formula & space group & functional & V/N [Å^3/atom] \\
\hline
Ni₂CrO₅ (nickel chromium oxide) & I4₁/amd, No. 141 & r2SCAN+U & 11.6 \\
Cs₂GeIF₅ & R32, No. 155 & r2SCANh & 27.5 \\
VRe5B2 & Amm2 & r²SCAN & 12.1 \\
zirconium pentatelluride & Cmcm, No. 63 & r2SCAN+D4 & 34.4 \\
indium triiodide & C2/m, No. 12 & optB86b-vdW & 47.1 \\
LiZnMn2S4 & I-4 & r²SCAN & 20.4 \\
Rb2CuNiCl6 & I4/mmm & r2SCAN+rVV10 & 22.9 \\
NaAgAs (sodium silver arsenide) & Cmcm, No. 63 & r²SCAN & 21.5 \\